Formula	Symmetry	Case	Method	Remark	Result
NiSbS	P213	(001) surface, 11.9 Å film	DFT-r2SCAN	-	work function Φ 4.79 eV
gamma-nickel(II) orthosilicate	-	point defect Sn$_{\mathrm{Si}}$, sublattice concentration 1/4	DFT-PBEsol	-	net spin magnetization integrated over the cell 16 μB; maximum spin magnetic moment on a single atom 1.547 μB
Al3 As2 In3 P2 Sb2	Cm	-	DFT-HSE06	doubtful: it includes the strain energy of another functional's geometry	enthalpy of mixing ΔH$_{mix}$ from the Cm end members In$_{3}$Al$_{3}$P$_{4}$As$_{2}$ and In$_{3}$Al$_{3}$Sb$_{4}$As$_{2}$ 10.86 meV per atom
Cd1 Pt2 Sr2(100) surface	Immm	slab thickness = 4.5 Å	DFT-PBEsol	-	density of states N(E) averaged over approximately E$_{F}$ ± 0.2 eV 0.388 states/eV per atom
AgInAsCl	I212121	Zn substituting for In, 1 in 8	DFT-PBEsol	-	unit-cell edge length a 6.034 Å; cell length b 6.474 Å; cell length c 10.92 Å; mean distance between the dopant and its 4 nearest neighbours 2.431 Å; relative change in mean atomic volume -1.857 %
Cr1 N3 Ti1 Zr1	Imm2	-	DFT-r2SCAN	-	total magnetic moment per atom 0.38 Bohr magnetons per atom
alpha-stannous oxide	-	2D sheet, number of layers: 5	PBE+D3(BJ)	-	mean nearest-neighbour (NN) spacing 2.244 Å; separation of the outermost nuclei along the surface normal 21.47 Å; mean interlayer distance 4.781 Å
Cd1 S2 Sn1	R3m	2D sheet, number of layers: 3	PBE0@PBE	doubtful	ionization potential 7.23 eV